At the r²SCAN+rVV10 level, a neutral Mg vacancy (site 1 of 3) in SrMg6Al2 (space group P4/mmm) (72-atom cell) shows a density of states within about 0.4 eV of the Fermi energy of 0.418 states/eV per atom.
At the HSE level, Y2AuZn (space group Fm-3m) (remark: doubtful) shows a mean magnitude of the group velocity on the Fermi surface of 6.655 10⁵ m/s.
At the DD-RSH-CAM level, Cl_O (site 4 of 5) in RbLaW2O8 (space group C2/m) (1/16 substitution) shows a calculated E_LUMO − E_HOMO of 3.786 eV and a cell spin magnetic moment of 1 μB.
At the PET-OMAD-S (machine-learned potential) level, Zn3Hg5Se4Te4 (space group P1) shows a K0 of 45 GPa.
According to r²SCAN, Sr2GeO4 (space group I4/mmm) has a mean atomic volume of 13 Å³ per atom.
According to vdW-DF-C09, WAs (space group Cmcm) has a density of states within about 0.4 eV of the Fermi energy of 0.556 states/eV per atom.
At the DSH level, Au substituting for Hg (site 2 of 2) in MgHgSe2 (space group P1) (12.5% Au) shows a calculated largest energy gap near the Fermi level of 1.353 eV, a calculated E_LUMO − E_HOMO of 1.353 eV, a cell spin magnetic moment of 1 μB and a maximum local spin moment of 0.335 μB.
According to MACE-MPA-0 (machine-learned potential), the (110) surface of Co2PtCu2 (space group Immm) (6.3 Å thick) has a surface energy σ of 1.5 J/m².
At the LDA level, the (100) surface of Rb2NbO3F (space group I4mm) (10.0 Å thick) shows an ionization energy of 3.7 eV.
At the r²SCAN level, Sb_Si in Cs2SiF6 (space group Fm-3m) (1/4 substitution) shows an a-axis lattice constant of 8.972 Å, an average distance from the impurity site to the 6 nearest atoms of 2.037 Å and a relative change in mean atomic volume of 2.963 %.
According to HSE, the (11-20) surface of TiNb3C3 (space group R3m) (4.6 Å thick) has a calculated band-gap energy of 0.0 eV.
At the LDA level, V_Si^0 (site 2 of 5) in GeSi8C3 (space group Pmm2) (pure-element reservoirs, 48-atom supercell) (remark: doubtful: it includes the strain energy of another functional's geometry) shows a ΔEf of 1.3 eV.
According to GGA-PBEsol, a (001) film of Au3Ag6In2 (about 10 Å thick (on the ordered crystal's own axes), with Cu for the outermost Ag) (remark: doubtful) has a density of states within about 0.2 eV of the Fermi energy of 0.310 states/eV per atom.
At the DD-r²SCANH level, Zn2In3AlO8 (space group R-3m) shows a calculated largest energy gap near the Fermi level of 4.475 eV and a calculated E_LUMO − E_HOMO of 4.475 eV.
According to GGA-PBEsol, the (100) surface of La3IrPt (space group C2/m) (14.2 Å film) has a calculated band-gap energy of 0.0 eV.
At the r²SCAN level, Sn_Sb (site 2 of 3) in In2Al2PSb3 (space group P1) (1/12 substitution) shows a calculated largest energy gap near the Fermi level of 0.320 eV and a calculated E_LUMO − E_HOMO of 0.000 eV.
At the HSE level, CsKCl2F2 (space group I4mm) shows a calculated largest energy gap near the Fermi level of 4.541 eV and a calculated E_LUMO − E_HOMO of 4.541 eV.
According to r²SCAN, an erbium-for-indium substitution in delafossite copper indium oxide (sublattice concentration 1/7) (remark: doubtful) has a ΔE_sub of -5.3 eV.
According to PET-OMAD-S (machine-learned potential), BaAu2SiSe4 (space group I222) has a formation energy per atom of -0.7 eV/atom.
According to GGA-PBEsol, Ta3Cr5N4 (space group P4mm) (remark: doubtful) has a density of states within about 0.4 eV of the Fermi energy of 0.403 states/eV per atom, a spin polarization near the Fermi level of 6.78 % and a maximum local spin moment of 1.967 μB.
According to MGGAC, V_Ta^0 (site 1 of 3) in Ta3MoSi2C6 (space group P3m1) (48-atom supercell) has a density of states within about 0.4 eV of the Fermi energy of 0.379 states/eV per atom.
At the PET-OMat-S (machine-learned potential) level, the (001) surface of Sr3ZnIn (space group Cmcm) (8.5 Å thick) shows a surface energy σ of 0.4 J/m².
According to SCAN, the (010) surface of GaBiO4 (space group Cmmm) (10.1 Å thick) has an ionization energy of 8.0 eV.
According to GGA-PBEsol, a neutral Pt vacancy in SrZr2Pt2 (space group I4/mmm) (25-atom cell) has a density of states within about 0.4 eV of the Fermi energy of 0.723 states/eV per atom.